DFT results

1. Si(110) with each topmost Si atom capped by a single H, band of the bend of SiH bonded to three Si (4 modes per cell) at the reacting site after the step Si-H* + SiMe3(NMe2) → Si-SiMe3* + HNMe2, 1.3 nm² cell: r²SCAN+rVV10 (remark: not checked against measurements; this method's intensities are noisy on Si and Ge, and weak ones by twofold or more; the product may have lower forms) out-of-plane IR intensity per cell 1.1 km/mol
2. alpha-cristobalite SiO₂ (101) surface carrying 4.9 × 10¹⁴ single silanols/cm², band of the rock of CH3 bonded to N (the 3rd highest in wavenumber of 3 such; 2 modes per cell) at the reacting site after the step O-Hf(C5H5)(NMe2)2* → O-HfH(C5H5)(NMe2)* + MeN=CH2 (earlier: HfCp(NMe2)3 binds at O-H and loses NMe2 as HNMe2), 1.6 nm² cell: PBEsol (remark: not checked against measurements; the product may have lower forms; rough, from few k-points) infrared intensity per cell, sum of the two in-plane polarizations 1.5 km/mol